{"formula": "tetragonal Fe4CoPd2Ni", "sg": "P4/mmm", "xc": "DFT-PBEsol", "lattice constant a [Å]": 5.139, "lattice constant c [Å]": 3.641}
{"formula": "monoclinic Pb4Sn3S4Se3", "sg": "Cm", "case": "substitutional P on the Se site (site 1 of 3), substituted fraction x = 1/9", "xc": "DFT-PBEsol", "lattice constant a [Å]": 7.206, "lattice constant b [Å]": 4.195, "lattice constant c [Å]": 23.89, "mean distance from the doped site to its 6 nearest neighbours [Å]": 2.840, "change in volume per atom [%]": -0.996}
{"formula": "tetragonal GdCoC", "sg": "P4_2/mmc", "case": "substitutional Y on the Gd site, 12.5% Y doping", "xc": "DFT-PBEsol", "lattice constant a [Å]": 3.584, "lattice constant c [Å]": 6.957, "mean distance from the doped site to its 4 nearest neighbours [Å]": 2.487, "change in volume per atom [%]": -0.233}
{"formula": "orthorhombic CoFeNiO4", "sg": "Imma", "case": "substitutional Pd on the Ni site, substituted fraction x = 1/4", "xc": "DFT-PBEsol", "remark": "doubtful", "lattice constant a [Å]": 5.716, "lattice constant b [Å]": 5.736, "lattice constant c [Å]": 8.231, "mean distance from the doped site to its 6 nearest neighbours [Å]": 2.073, "change in volume per atom [%]": 2.427}
{"formula": "HfIr5Al4", "sg": "P4/mmm", "case": "Ag substituting for Ir (13-fold site), 1 in 20", "xc": "DFT-r2SCAN", "lattice constant a [Å]": 2.974, "lattice constant c [Å]": 16.08, "mean distance from the doped site to its 13 nearest neighbours [Å]": 2.861, "change in volume per atom [%]": 0.540}
{"formula": "monoclinic Sr2Mn3As2O2", "sg": "C2/m", "xc": "DFT-r2SCAN", "lattice constant a [Å]": 5.831, "lattice constant b [Å]": 5.831, "lattice constant c [Å]": 9.973}
{"formula": "InAl3PAs3", "sg": "P3m1", "case": "N substituting for P (next to 3 Al and 1 In), 1 in 6", "xc": "DFT-r2SCAN", "lattice constant a [Å]": 4.008, "lattice constant c [Å]": 26.47, "mean distance from the doped site to its 4 nearest neighbours [Å]": 2.107, "change in volume per atom [%]": -2.309}
{"formula": "cubic Rb2LiAlH6", "sg": "Fm-3m", "xc": "DFT-HSE06", "lattice constant a [Å]": 8.066, "density [g/cm³]": 2.669, "mean distance to the nearest neighbour [Å]": 2.051, "shortest distance between two atoms [Å]": 1.793}
{"formula": "rhombohedral Zr3Ru4Ga", "sg": "R-3m", "case": "substitutional Si on the Ga site, substituted fraction x = 1/4", "xc": "DFT-r2SCAN", "lattice constant a [Å]": 4.510, "lattice constant c [Å]": 22.16, "mean distance from the doped site to its 14 nearest neighbours [Å]": 2.898, "change in volume per atom [%]": -0.375}
{"formula": "tetragonal TiPt8", "sg": "I4/mmm", "case": "substitutional Ge on the Pt site (next to 11 Pt and 1 Ti), 4.17% Ge doping", "xc": "DFT-r2SCAN", "lattice constant a [Å]": 8.378, "lattice constant c [Å]": 3.888, "mean distance from the doped site to its 12 nearest neighbours [Å]": 2.778, "change in volume per atom [%]": 0.035}
{"formula": "orthorhombic La3AlO6", "sg": "Cmc2_1", "case": "substitutional S on the O site (site 3 of 4), substituted fraction x = 1/24", "xc": "DFT-HSE06", "lattice constant a [Å]": 9.428, "lattice constant b [Å]": 11.87, "lattice constant c [Å]": 5.668, "mean distance from the doped site to its nearest neighbour [Å]": 2.219, "change in volume per atom [%]": 2.497}
{"formula": "Cs2Sb2Al2O7", "sg": "P-3m1", "case": "Rb substituting for Cs, 1 in 6", "xc": "DFT-r2SCAN", "lattice constant a [Å]": 5.719, "lattice constant c [Å]": 8.882, "mean distance from the doped site to its 19 nearest neighbours [Å]": 3.528, "change in volume per atom [%]": -1.029}